Within TPSS, the neutral gallium vacancy (VGa) (site 4 of 6) in Ga6PAs4Sb (space group Pmm2, No. 25) (24 atoms per supercell) is found to have a calculated largest gap near EF of 0.360 eV and a calculated E_gap (HOMO-LUMO) of 0.000 eV. NbVN2 (space group Imm2) was studied in DFT-r2SCAN, where its near-Fermi-level density of states (DOS, window half-width ≈ 0.2 eV) equals 0.120 states/eV per atom. Within DFT-HSE06, a scandium substitutional on indium (ScIn) in In2Ge2O7 (space group Fd-3m, No. 227) (1 out of 8) (remark: doubtful: it includes the strain energy of another functional's geometry) is found to have an energy of substitution of -5.3 eV. Within DFT-HSE06, Ta substituting for Zr in Y5Zr3N8 (space group R-3m) (1 in 6) is found to have a near-Fermi-level density of states (DOS, window half-width ≈ 0.4 eV) of 0.195 states/eV per atom. Within DFT-r2SCAN, Sr2PtCd3Ga4 (space group P-4m2, No. 115) is found to have a calculated band gap of 0.0 eV. Within DFT-PBEsol, SrCa2Au (space group P4mm, No. 99) is found to have a θD from elastic constants of 173.0 K. Bi2Se3 (space group P-3m1, No. 164) was studied in HSE06+D3, where its calculated band gap equals 1.1 eV. Experiment gives Bi2Se3 (tetradymite, R-3m) a band gap of 0.27 eV (298 K). Sc2ZnGa(110) surface (space group Fm-3m, No. 225) (11.7 Å slab) was studied in DFT-r2SCAN, where its vacuum work function equals 4.0 eV. Within r²SCAN+D3(BJ), the neutral selenium vacancy (VSe) in PtSeTe (space group P-3m1, No. 164) (24 atoms per supercell) is found to have a mean radial shift ⟨Δr⟩ of the defect's first neighbours (negative if inward) of 0.121 angstrom and a largest host-atom relaxation distance of 0.258 angstrom. The neutral selenium vacancy (VSe) (site 3 of 3) in Zn4SSe3 (space group P3m1, No. 156) (32 atoms per supercell) was studied in DFT-PBEsol, where its calculated largest gap near EF equals 1.492 eV and its calculated E_gap (HOMO-LUMO) equals 1.492 eV. Ga6AlAs4Sb3 (space group Cm, No. 8) was studied in DFT-r2SCAN, where its a equals 7.195 angstrom, its cell parameter along the b axis equals 4.154 angstrom and its c-axis lattice parameter equals 23.87 angstrom. Te(010) surface (space group P2_12_12_1, No. 19) (4.2 Å slab) was studied in DFT-HSE06, where its ionization energy equals 5.2 eV. Experiment gives Te (P3121) an ionisation energy of 4.9 eV (photoemission threshold). AgSbS2 (space group Pnma, No. 62) was studied in r²SCAN+SOC, where its direction-averaged hole mass mh (harmonic mean) equals 1.423 m₀. Within DFT-HSE06, the (10-10) surface of CrFe3Sb4 (space group P-3m1) (10.2 Å film) is found to have a near-Fermi-level density of states (DOS, window half-width ≈ 0.2 eV) of 0.315 states/eV per atom, an electron spin polarization in an energy window around EF of 25.68 % and a largest single-site spin moment (m_max) of 3.648 Bohr magnetons. TiFeCoSn (space group F-43m) was studied in DFT-r2SCAN (remark: doubtful), where its magnetic moment per atom equals 0.5 Bohr magnetons per atom. Within DFT-PBEsol, MnCo3Ga4(110) surface (space group P4/mmm, No. 123) (5.9 Å slab) is found to have a mean NN distance of 2.435 angstrom, a film thickness (nucleus to nucleus) of 4.360 angstrom and a minimum distance between any two atoms of 2.380 angstrom.